Simulation summary

DFT (r2SCAN) run on amorphous InGaZnO4, Zn atom (bonded to 4 O; 3.66 Å from the defect) (the lower in shift of 2 such) at interstitial H (charge -1; as H on metal; nearest metals Ga at 1.6 Å, Ga at 2.1 Å, Zn at 3.3 Å, In at 3.3 Å and Ga at 3.3 Å) (remark: not checked against measurements; a learned potential made the glass; usually not the lowest form at this charge; without the cell's charged background, about 0.2 eV higher per unit of positive charge; with the core hole its sign may differ) finished: Zn 1s BE shift (initial state only) vs. mean Zn BE of the defect-free film = -0.35 eV, initial-state contribution to the Zn 1s binding energy shift, referenced to the same atom with no defect present = -0.14 eV
DFT (r2SCAN) run on a-InGaZnO (In:Ga:Zn = 2:2:1), Zn atom (bonded to 4 O; 2.56 Å from the defect) at interstitial H (charge -1; as a hydroxyl; nearest metals Ga at 2.4 Å, Zn at 2.6 Å, Zn at 2.6 Å, In at 2.8 Å and Ga at 2.9 Å) (remark: not checked against measurements; a learned potential made the glass; it may ionize in a larger cell; metals trap two of the electrons, and in HSE06 such forms are almost never as stable as charge +1; without the cell's charged background, about 0.2 eV higher per unit of positive charge; with the core hole its sign may differ) finished: Zn 1s BE shift (initial state only) vs. mean Zn BE of the defect-free film = -0.03 eV, initial-state contribution to the Zn 1s binding energy shift, referenced to the same atom with no defect present = -0.03 eV
DFT (r2SCAN) run on a-GaZnO (Ga:Zn = 1:1), Zn atom (bonded to 5 O; 2.54 Å from the defect) at interstitial H (charge -1; as a hydroxyl; nearest metals Ga at 2.4 Å, Ga at 2.5 Å, Zn at 2.5 Å, Ga at 2.7 Å and Ga at 2.9 Å) (remark: not checked against measurements; a learned potential made the glass; metals trap two of the electrons, and in HSE06 such forms are almost never as stable as charge +1; includes a lasting rearrangement of the glass; without the cell's charged background, about 0.2 eV higher per unit of positive charge; with the core hole its sign may differ) finished: Zn 1s BE shift (initial state only) vs. mean Zn BE of the defect-free film = 0.01 eV, initial-state contribution to the Zn 1s binding energy shift, referenced to the same atom with no defect present = 0.06 eV
DFT (r2SCAN) run on a-InGaZnO (In:Ga:Zn = 1:1:4), Zn atom (bonded to 4 O; 2.69 Å from the defect) at interstitial H (charge +1; as a hydroxyl; nearest metals Zn at 2.4 Å, Zn at 2.4 Å, Zn at 2.5 Å, Zn at 2.7 Å and Zn at 2.8 Å) (remark: not checked against measurements; a learned potential made the glass; without the cell's charged background, about 0.2 eV higher per unit of positive charge; with the core hole its sign may differ) finished: Zn 1s BE shift (initial state only) vs. mean Zn BE of the defect-free film = 0.04 eV, initial-state contribution to the Zn 1s binding energy shift, referenced to the same atom with no defect present = 0.21 eV